Simulation summary

With DFT-PBEsol, we obtain for Ni5Pt4 (I4/mmm, tetragonal) ((001) in-plane biaxial strain of -0.8%) a DOS near EF (about ±0.2 eV) of 1.674 states/eV per atom, a spin polarization near EF of -48.85 %, a largest local spin magnetic moment μ_spin of 0.701 Bohr magnetons, an energy difference ΔE with respect to the unstrained lattice of 1.543 meV/atom and an avg. in-plane stress (+ = tension) of -2.329 GPa.
Calculations on OS2Sc2 (P4/nmm, tetragonal) with WC yield a DOS near EF (about ±0.2 eV) of 0.182 states/eV per atom.
Calculations on InGaBi2 (P-4m2) with DFT-PBEsol yield a DOS near EF (about ±0.2 eV) of 0.120 states/eV per atom, a modulus of rigidity (Hill average) of 16.00 GPa, a Young's modulus (Voigt–Reuss–Hill average) of 42.17 GPa, an elastic stiffness coefficient c11 of 62.13 GPa, an elastic stiffness coefficient c12 of 22.27 GPa and an elastic stiffness coefficient c13 of 31.47 GPa.
Calculations on PdTe (palladium monotelluride) (F-43m, cubic) with HSEsol yield a DOS near EF (about ±0.2 eV) of 0.625 states/eV per atom, an average vF of 9.575 10⁵ m/s and an energy relative to the P63/mmc phase of 299.6 meV/atom.
With DFT-r2SCAN, we obtain for CoHf2Rh (P4/mmm, tetragonal) a DOS near EF (about ±0.2 eV) of 0.935 states/eV per atom and an average vF of 4.083 10⁵ m/s.
Calculations on NbPtSTe3 (P3m1, trigonal) with r2SCAN+SOC yield a DOS near EF (about ±0.2 eV) of 0.685 states/eV per atom.
Calculations on Au2Cu3Pd3 (Cmmm, orthorhombic) (biaxially strained by +2% in the (001) plane, cell otherwise fixed) with LAK yield a DOS near EF (about ±0.2 eV) of 0.371 states/eV per atom.
Calculations on CGePb (Ima2, orthorhombic) (P = 9 GPa) with DFT (LDA) yield a DOS near EF (about ±0.2 eV) of 0.372 states/eV per atom.
With optPBE-vdW, we obtain for SnAu2SbBi2 (Cm) (at 3 GPa) (remark: doubtful: the k-mesh, or the interpolation on it, may be too coarse) a DOS near EF (about ±0.2 eV) of 0.346 states/eV per atom.
Calculations on Co3Ni2Rh (Amm2, orthorhombic) ((001) in-plane biaxial strain of +1.2%) with DFT-PBEsol yield a DOS near EF (about ±0.2 eV) of 0.914 states/eV per atom, a spin polarization near EF of -57.29 %, a largest local spin magnetic moment μ_spin of 1.801 Bohr magnetons, an energy difference ΔE with respect to the unstrained lattice of 3.772 meV/atom and an avg. in-plane stress (+ = tension) of 4.762 GPa.
With MS1, we obtain for MoN2Ta3 (P3m1, trigonal) a DOS near EF (about ±0.2 eV) of 0.495 states/eV per atom.
Calculations on MoSe3Te3W2 (P3m1, trigonal) (P = 4 GPa) with DFT-r2SCAN yield a DOS near EF (about ±0.2 eV) of 0.324 states/eV per atom.
With DFT-HSE06, we obtain for PSbSc2Ti2 (I4mm, tetragonal) a DOS near EF (about ±0.2 eV) of 0.636 states/eV per atom.
Calculations on Al5PAs4 (R-3m) (+2.4% uniaxial strain along [0001]) with r2SCAN+D3(BJ) yield a DOS near EF (about ±0.2 eV) of 0.309 states/eV per atom.
Calculations on niccolite (nickel arsenide) ((10-10) in-plane biaxial strain of +3%) with DFT-r2SCAN yield a DOS near EF (about ±0.2 eV) of 0.513 states/eV per atom, an average vF of 5.931 10⁵ m/s, an energy difference ΔE with respect to the unstrained lattice of 14.70 meV/atom and an avg. in-plane stress (+ = tension) of 5.645 GPa.
Calculations on Co2CuO5Sr2 (Amm2, orthorhombic) (lattice parameters set to Ca2Co2CuO5 values) with DFT-r2SCAN yield a DOS near EF (about ±0.2 eV) of 0.238 states/eV per atom, a spin polarization near EF of -47.99 % and a largest local spin magnetic moment μ_spin of 2.297 Bohr magnetons.
With HSE12s, we obtain for IrSn2 (Fm-3m, cubic) ((110) in-plane biaxial strain of +0.75%) a DOS near EF (about ±0.2 eV) of 0.354 states/eV per atom and an average vF of 8.721 10⁵ m/s.
Calculations on Mo3Nb4V2 (P-3m1, trigonal) ((0001) in-plane biaxial strain of -2%) with DFT-r2SCAN yield a DOS near EF (about ±0.2 eV) of 1.044 states/eV per atom and an avg. in-plane stress (+ = tension) of -2.588 GPa.
With DFT-r2SCAN, we obtain for Ir2Ta3V (Fmm2, orthorhombic) (lattice parameters set to Ta3VCo2 values) a DOS near EF (about ±0.2 eV) of 0.658 states/eV per atom.
Calculations on Al3GaIr2Zr2 (Cm, monoclinic) (biaxially strained by +3% in the (010) plane, cell otherwise fixed) with mBEEF yield a DOS near EF (about ±0.2 eV) of 0.439 states/eV per atom.
Calculations on Ni2Sn3 (P-3m1, trigonal) (lattice parameters set to Ni2In3 values) with DFT-r2SCAN yield a DOS near EF (about ±0.2 eV) of 0.476 states/eV per atom.
Calculations on Se4Sn5 (I4/m, tetragonal) with DFT-PBEsol yield a DOS near EF (about ±0.2 eV) of 0.419 states/eV per atom.
With vdW-DF-cx, we obtain for Ni2Pd5Sb (I4/mmm, tetragonal) a DOS near EF (about ±0.2 eV) of 1.128 states/eV per atom, a spin polarization near EF of -66.89 % and a largest local spin magnetic moment μ_spin of 0.547 Bohr magnetons.
When unstrained MnAl (τ, P4/mmm) is measured, the ordered moment is 1.94 μB (for Mn). Calculations on MnAl (manganese aluminum) (Pm-3m, cubic) (-1.5% uniaxial strain parallel to [111]) with DFT-r2SCAN yield a DOS near EF (about ±0.2 eV) of 0.515 states/eV per atom, an average vF of 5.612 10⁵ m/s, a spin polarization near EF of -34.56 % and a largest local spin magnetic moment μ_spin of 3.160 Bohr magnetons.